DFT results

Within AM05, the (11-20) surface of trigonal Cl6CrNaTl2 (space group P-3m1) (13.8 Å film) is found to have an ionization potential of 5.90 eV. Within HISS, the (100) surface of orthorhombic CdHg4SeTe4 (space group Imm2) (9.1 Å film) (remark: doubtful: it includes the strain energy of another functional's geometry) is found to have a γ_surf of 0.18 J/m2. The (100) surface of monoclinic Al8Mo2Nb (space group C2/m) (9.1 Å film) was studied in r²SCAN, where its average nearest-neighbor distance ⟨d_NN⟩ equals 2.625 angstrom, its film thickness t from the outermost nuclear positions equals 8.436 angstrom and its shortest interatomic distance equals 2.569 angstrom. The (001) surface of RhCo (space group P2/m) (18.9 Å film) was studied in GGA-PBEsol, where its γ_surf equals 2.30 J/m2. Within GGA-PBEsol, substitutional cobalt on the copper site in cubic Cu4HfMg (space group F-43m) (1 in 16) is found to have a substitutional energy of 0.05 eV. Within r²SCAN, the (001) surface of YZrGe (space group I4/mmm) (7.9 Å film) is found to have an electronic DOS in a window of about ±0.2 eV centered on the Fermi energy of 0.970 states/eV per atom. Within GGA-PBEsol, the (001) surface of Mg2PdAu8 (space group C2/m) (12.4 Å film) is found to have a γ_surf of 1.28 J/m2. Substitutional gallium on the molybdenum site in A15 Mo3Pt (space group Pm-3n) (1 in 24) was studied in HISS, where its electronic DOS in a window of about ±0.4 eV centered on the Fermi energy equals 0.665 states/eV per atom. Within HISS, neutral antisite chromium on the lithium sublattice in a sheet of Br4CrLi (36-atom cell) (remark: doubtful) is found to have an ionization potential of 6.09 eV. A neutral La-on-Ga antisite (site 2 of 3) in La2Ir3AgGa4 (space group P-4m2) (30-atom cell) was studied in GGA-PBEsol, where its electronic DOS in a window of about ±0.4 eV centered on the Fermi energy equals 0.624 states/eV per atom. Within r²SCAN, tetragonal CrFe2Ni5 (space group I4/mmm) (remark: doubtful: it relaxed to a cell whose proportions differ from the given one's by over 8%) is found to have a second-order elastic constant C13 of 161.0 GPa, a second-order elastic constant C33 of 242.2 GPa, a second-order elastic constant C44 of 127.9 GPa, a maximum local spin moment of 3.204 μ_B, a VRH Poisson's ratio of 0.300 and a polycrystalline longitudinal sound velocity of 5.858 km s⁻¹. Within HSE, rhombohedral AuO2Sr (space group R-3m) is found to have a calculated band gap of 0.00 eV. Within GGA-PBEsol, a neutral vacancy on the hafnium sublattice (13-fold site) in hexagonal Al2Hf6Ru (space group P-62m) (27-atom cell) is found to have an electronic DOS in a window of about ±0.4 eV centered on the Fermi energy of 0.957 states/eV per atom. Within r²SCAN, substitutional phosphorus on the oxygen site (site 3 of 3) in orthorhombic AgAuBa4O6 (space group Cmcm) (1 in 12) (remark: doubtful) is found to have a net spin magnetisation per cell of 0.500 μ_B and a maximum local spin moment of 0.188 μ_B. Within HSE, the (100) surface of tetragonal CdPb4S5 (space group I4/m) (9.2 Å film) is found to have a calculated minimum direct energy gap of 2.189 eV. A neutral Al vacancy (14-fold site) in Ru5CoAl6 (space group P4/mmm) (24-atom cell, from the pure elements) was studied in MACE-MPA-0 (machine-learned potential), where its E_f equals 3.96 eV.